Computed values

Q: What does HSE06 on r²SCAN geometries give for the O atom (of those within 4 Å) whose 1s level changes most at an O vacancy (charge +2) in a-InZnO (In:Zn = 1:3) (remark: such values missed their lab check; a learned potential made the glass; some sites include a lasting rearrangement of the glass)?
A: The average absolute ¹⁷O quadrupole coupling constant C_Q for 34 sites is 2.83 MHz, the smallest absolute ¹⁷O quadrupole coupling constant C_Q among 34 sites is 1.34 MHz, the maximum magnitude of the ¹⁷O quadrupolar coupling constant C_Q over 34 sites is 5.22 MHz, the 1σ variation over 34 sites in the unsigned ¹⁷O NMR quadrupolar coupling C_Q is 0.83 MHz, the mean abs(C_Q) of ¹⁷O bonded to 2 In and 2 Zn (8 sites) is 2.81 MHz and the mean abs(C_Q) of ¹⁷O bonded to 1 In and 3 Zn (14 sites) is 2.48 MHz.